Calculated properties

| compound | space group | system | method | remark | computed band gap [eV] |
|---|---|---|---|---|---|
| B0.933Mn0.067N | P63/mmc | random alloy | HSE06 | The cell didn't keep the structure that is given, since its atoms moved up to 1.2 Å from their sites and it was strained by 9%, so its values are those of a distorted form | 2.65 |
| LaV0.375Y0.625O3 | Pnma | random alloy | HSE06 | - | 2.94 |
| Cd0.893Mg0.107SiAs2 | I-42d | random solid solution | HSE06 | - | 1.53 |
| CaRuO4 | Pbcn | - | r2SCAN | - | 0.85 |